{"formula": "Co₂PdCu₂", "sg": "C2/m", "xc": "EAM (force field)", "shear modulus (Hill average) [GPa]": 45.65, "Young's modulus (Hill average) [GPa]": 123.1, "Poisson's ratio (Hill average)": 0.348, "longitudinal speed of sound in a polycrystal [km/s]": 4.540, "transverse speed of sound in a polycrystal [km/s]": 2.191, "elastic Debye temperature [K]": 317.9}
{"formula": "Hf₈Zn", "sg": "I4/mmm", "xc": "PET-OMat-S (machine-learned potential)", "shear modulus (Hill average) [GPa]": 40.86, "Young's modulus (Hill average) [GPa]": 107.0, "elastic constant C11 [GPa]": 156.3, "elastic constant C12 [GPa]": 57.03, "elastic constant C13 [GPa]": 75.91, "elastic constant C33 [GPa]": 117.2}
{"formula": "UPtAs₂", "sg": "P4/nmm", "xc": "PET-OMat-S (machine-learned potential)", "shear modulus (Hill average) [GPa]": 40.83, "Young's modulus (Hill average) [GPa]": 109.8, "elastic constant C11 [GPa]": 167.2, "elastic constant C12 [GPa]": 144.6, "elastic constant C13 [GPa]": 67.11, "elastic constant C33 [GPa]": 177.5}
{"formula": "ErCuGe", "sg": "P6₃/mmc", "xc": "PET-OMat-S (machine-learned potential)", "shear modulus (Hill average) [GPa]": 59.73, "Young's modulus (Hill average) [GPa]": 147.3, "elastic constant C11 [GPa]": 198.5, "elastic constant C12 [GPa]": 60.81, "elastic constant C13 [GPa]": 57.11, "elastic constant C33 [GPa]": 112.7}
{"formula": "Cu2HgZrS2Te2", "sg": "C2", "xc": "PET-OMat-S (machine-learned potential)", "shear modulus (Hill average) [GPa]": 13.83, "Young's modulus (Hill average) [GPa]": 38.13, "Poisson's ratio (Hill average)": 0.378, "longitudinal speed of sound in a polycrystal [km/s]": 3.455, "transverse speed of sound in a polycrystal [km/s]": 1.528, "elastic Debye temperature [K]": 173.6}
{"formula": "Y₃O₂", "sg": "R3̄m", "case": "lattice fixed to that of Y₃N₂", "xc": "GGA-PBEsol", "shear modulus (Hill average) [GPa]": 45.09, "Young's modulus (Hill average) [GPa]": 114.6, "elastic constant C11 [GPa]": 165.7, "elastic constant C12 [GPa]": 53.34, "elastic constant C13 [GPa]": 45.98, "elastic constant C33 [GPa]": 133.1}
{"formula": "Zr₂HgAl", "sg": "Amm2", "xc": "PET-OMat-S (machine-learned potential)", "shear modulus (Hill average) [GPa]": 51.02, "Young's modulus (Hill average) [GPa]": 131.7, "energy relative to the P4/mmm structure [meV/atom]": 42.09, "Poisson's ratio (Hill average)": 0.290, "longitudinal speed of sound in a polycrystal [km/s]": 4.609, "transverse speed of sound in a polycrystal [km/s]": 2.505}
{"formula": "Ni₂TaAl", "sg": "P4/mmm", "xc": "PET-OMat-S (machine-learned potential)", "shear modulus (Hill average) [GPa]": 75.82, "Young's modulus (Hill average) [GPa]": 199.5, "elastic constant C11 [GPa]": 247.0, "elastic constant C12 [GPa]": 154.3, "elastic constant C13 [GPa]": 144.7, "elastic constant C33 [GPa]": 240.8}
{"formula": "NaBa₃Ta₂O₉", "sg": "P3̄m1", "xc": "MACE-MPA-0 (machine-learned potential)", "shear modulus (Hill average) [GPa]": 43.36, "Young's modulus (Hill average) [GPa]": 113.5, "elastic constant C11 [GPa]": 171.1, "elastic constant C12 [GPa]": 67.08, "elastic constant C13 [GPa]": 61.82, "elastic constant C33 [GPa]": 165.5}
{"formula": "copper monochloride", "sg": "F4̄3m", "case": "lattice fixed to that of CuBr", "xc": "PET-MAD-S 1.6 (machine-learned potential)", "shear modulus (Hill average) [GPa]": 12.07, "Young's modulus (Hill average) [GPa]": 30.17, "elastic constant C11 [GPa]": 29.08, "elastic constant C12 [GPa]": 15.61, "elastic constant C44 [GPa]": 17.84, "Poisson's ratio (Hill average)": 0.250, "expt.": "unstrained CuCl (F-43m): shear modulus 8.9 GPa, Young's modulus 24.8 GPa; unstrained CuCl (cubic, F-43m): C11 45.5 GPa; unstrained CuCl (nantokite, F-43m): C44 13.6 GPa; unstrained CuCl (sphalerite, F-43m): C12 36.2 GPa (300 K); unstrained CuCl (zincblende, F-43m): Poisson's ratio 0.396 (Hill average from single-crystal stiffnesses, ultrasonic pulse)"}
{"formula": "CsMgBiBr₆", "sg": "P3̄1c", "xc": "PET-MAD-S 1.6 (machine-learned potential)", "shear modulus (Hill average) [GPa]": 5.16, "Young's modulus (Hill average) [GPa]": 13.99, "elastic constant C11 [GPa]": 26.92, "elastic constant C12 [GPa]": 14.12, "elastic constant C13 [GPa]": 11.92, "elastic constant C33 [GPa]": 18.40}
{"formula": "Rh₄BiP₃S₄", "sg": "P1", "case": "P1 ordering, 42% unlike pairs", "xc": "PET-OMAD-S+D3(BJ) (machine-learned potential)", "shear modulus (Hill average) [GPa]": 89.98, "Young's modulus (Hill average) [GPa]": 228.6, "highest zone-centre vibration of the computed cell [cm⁻¹]": 473.3, "energy relative to the R3 order [meV/atom]": -10.58, "Poisson's ratio (Hill average)": 0.270, "longitudinal speed of sound in a polycrystal [km/s]": 6.159}
{"formula": "Y₆MoO₁₂", "sg": "R3̄", "xc": "PET-OMat-S (machine-learned potential)", "shear modulus (Hill average) [GPa]": 65.60, "Young's modulus (Hill average) [GPa]": 170.0, "elastic constant C11 [GPa]": 220.4, "elastic constant C12 [GPa]": 105.6, "elastic constant C13 [GPa]": 87.82, "elastic constant C33 [GPa]": 244.2}
{"formula": "PtPd₆Au", "sg": "P4/mmm", "xc": "EAM (force field)", "shear modulus (Hill average) [GPa]": 49.67, "Young's modulus (Hill average) [GPa]": 137.0, "elastic constant C11 [GPa]": 231.2, "elastic constant C12 [GPa]": 172.2, "elastic constant C13 [GPa]": 167.7, "elastic constant C33 [GPa]": 222.3}
{"formula": "Au₄Ag₂Bi₃", "sg": "C2/m", "case": "lattice fixed to that of Au₄Ag₂In₃", "xc": "PET-OMAD-S (machine-learned potential)", "shear modulus (Hill average) [GPa]": 10.60, "Young's modulus (Hill average) [GPa]": 31.05, "Poisson's ratio (Hill average)": 0.464, "longitudinal speed of sound in a polycrystal [km/s]": 3.171, "transverse speed of sound in a polycrystal [km/s]": 0.817, "elastic Debye temperature [K]": 104.2}
{"formula": "ZnHg₃TeSe₃", "sg": "Cm", "xc": "PET-OMat-S+D3(BJ) (machine-learned potential)", "shear modulus (Hill average) [GPa]": 13.56, "Young's modulus (Hill average) [GPa]": 37.01, "Poisson's ratio (Hill average)": 0.365, "longitudinal speed of sound in a polycrystal [km/s]": 2.938, "transverse speed of sound in a polycrystal [km/s]": 1.356, "elastic Debye temperature [K]": 148.0}
{"formula": "MoZrSnSe6", "sg": "P312", "xc": "rev-vdW-DF2", "shear modulus (Hill average) [GPa]": 20.37, "Young's modulus (Hill average) [GPa]": 51.90, "elastic constant C11 [GPa]": 82.07, "elastic constant C12 [GPa]": 35.33, "elastic constant C13 [GPa]": 19.32, "elastic constant C33 [GPa]": 49.57}
{"formula": "Mg3Sc2O6", "sg": "R3m", "xc": "MACE-MPA-0 (machine-learned potential)", "shear modulus (Hill average) [GPa]": 47.73, "Young's modulus (Hill average) [GPa]": 126.8, "elastic constant C11 [GPa]": 203.5, "elastic constant C12 [GPa]": 124.1, "elastic constant C13 [GPa]": 67.88, "elastic constant C33 [GPa]": 189.4}
{"formula": "YZnIn", "sg": "P63/mmc", "xc": "PET-MAD-S 1.6 (machine-learned potential)", "shear modulus (Hill average) [GPa]": 48.66, "Young's modulus (Hill average) [GPa]": 117.0, "energy relative to the C2/m structure [meV/atom]": -5.24, "Poisson's ratio (Hill average)": 0.203, "longitudinal speed of sound in a polycrystal [km/s]": 4.439, "transverse speed of sound in a polycrystal [km/s]": 2.711}
{"formula": "Mg₃Zn₃Se₂Te₄", "sg": "P3m1", "xc": "GGA-PBEsol", "shear modulus (Hill average) [GPa]": 17.37, "Young's modulus (Hill average) [GPa]": 46.30, "elastic constant C11 [GPa]": 73.10, "elastic constant C12 [GPa]": 36.58, "elastic constant C13 [GPa]": 29.25}
{"formula": "AuSn", "sg": "Pm-3m", "xc": "PET-MAD-S 1.6 (machine-learned potential)", "shear modulus (Hill average) [GPa]": 3.54, "Young's modulus (Hill average) [GPa]": 10.47, "Poisson's ratio (Hill average)": 0.478, "longitudinal speed of sound in a polycrystal [km/s]": 2.614, "transverse speed of sound in a polycrystal [km/s]": 0.540, "elastic Debye temperature [K]": 66.01, "expt.": "AuSn (δ, P63/mmc): Young's modulus 87 GPa (bulk specimen, nanoindentation), Poisson's ratio 0.3 (polycrystal, resonance)"}
{"formula": "RbNaAg₂Te₂", "sg": "P3̄m1", "xc": "PET-MAD-S 1.6 (machine-learned potential)", "shear modulus (Hill average) [GPa]": 14.31, "Young's modulus (Hill average) [GPa]": 36.17, "elastic constant C11 [GPa]": 68.81, "elastic constant C12 [GPa]": 29.43, "elastic constant C13 [GPa]": 12.35, "elastic constant C33 [GPa]": 23.84}
{"formula": "Sr2LuBiO6", "sg": "C2/m", "xc": "GGA-PBEsol", "shear modulus (Hill average) [GPa]": 64.68, "Young's modulus (Hill average) [GPa]": 166.7, "Poisson's ratio (Hill average)": 0.288, "longitudinal speed of sound in a polycrystal [km/s]": 5.387, "transverse speed of sound in a polycrystal [km/s]": 2.937}
{"formula": "K₂CdPb", "sg": "Cmcm", "xc": "r²SCAN", "shear modulus (Hill average) [GPa]": 8.35, "Young's modulus (Hill average) [GPa]": 20.96, "Poisson's ratio (Hill average)": 0.255, "longitudinal speed of sound in a polycrystal [km/s]": 2.439, "transverse speed of sound in a polycrystal [km/s]": 1.399, "elastic Debye temperature [K]": 136.8}
{"formula": "Hg₃MgTe₄", "sg": "R3m", "xc": "LDA", "shear modulus (Hill average) [GPa]": 13.03, "Young's modulus (Hill average) [GPa]": 35.93, "elastic constant C11 [GPa]": 72.67, "elastic constant C12 [GPa]": 41.69, "elastic constant C13 [GPa]": 36.14, "elastic constant C33 [GPa]": 71.72}
{"formula": "Sr₂Au₂PAs", "sg": "P6̄m2", "xc": "PBEsol+D3", "shear modulus (Hill average) [GPa]": 39.46, "Young's modulus (Hill average) [GPa]": 98.28, "elastic constant C11 [GPa]": 155.5, "elastic constant C12 [GPa]": 62.29, "elastic constant C13 [GPa]": 27.26, "elastic constant C33 [GPa]": 79.86}
{"formula": "NbV₂Pb₆", "sg": "C222", "xc": "PET-OMat-S (machine-learned potential)", "shear modulus (Hill average) [GPa]": 16.58, "Young's modulus (Hill average) [GPa]": 43.73, "Poisson's ratio (Hill average)": 0.319, "longitudinal speed of sound in a polycrystal [km/s]": 2.395, "transverse speed of sound in a polycrystal [km/s]": 1.234, "elastic Debye temperature [K]": 141.9}
{"formula": "Y2Ni3AlGe4", "sg": "P-4m2", "xc": "MACE-MPA-0 (machine-learned potential)", "shear modulus (Hill average) [GPa]": 34.09, "Young's modulus (Hill average) [GPa]": 92.68, "elastic constant C11 [GPa]": 164.0, "elastic constant C12 [GPa]": 64.95, "elastic constant C13 [GPa]": 89.62, "elastic constant C33 [GPa]": 179.1}
{"formula": "IrFe₅", "sg": "C2/m", "xc": "PET-OMat-S (machine-learned potential)", "shear modulus (Hill average) [GPa]": 71.45, "Young's modulus (Hill average) [GPa]": 178.7, "Poisson's ratio (Hill average)": 0.251, "longitudinal speed of sound in a polycrystal [km/s]": 4.395, "transverse speed of sound in a polycrystal [km/s]": 2.536, "elastic Debye temperature [K]": 368.8}
{"formula": "CaIn₂Pb", "sg": "P4/mmm", "xc": "PET-MAD-S 1.6 (machine-learned potential)", "shear modulus (Hill average) [GPa]": 17.29, "Young's modulus (Hill average) [GPa]": 45.31, "elastic constant C11 [GPa]": 60.96, "elastic constant C12 [GPa]": 26.88, "elastic constant C13 [GPa]": 30.51, "elastic constant C33 [GPa]": 60.01}
{"formula": "MnNiN₂", "sg": "I4̄2d", "xc": "PET-OMat-S (machine-learned potential)", "shear modulus (Hill average) [GPa]": 44.96, "Young's modulus (Hill average) [GPa]": 126.6, "elastic constant C11 [GPa]": 277.3, "elastic constant C12 [GPa]": 201.5, "elastic constant C13 [GPa]": 205.1, "elastic constant C33 [GPa]": 281.3}
{"formula": "MnAu₉Cu₂", "sg": "P4/mmm", "xc": "PET-OMat-S (machine-learned potential)", "shear modulus (Hill average) [GPa]": 21.69, "Young's modulus (Hill average) [GPa]": 61.69, "elastic constant C11 [GPa]": 150.0, "elastic constant C12 [GPa]": 121.2, "elastic constant C13 [GPa]": 124.8, "elastic constant C33 [GPa]": 151.6}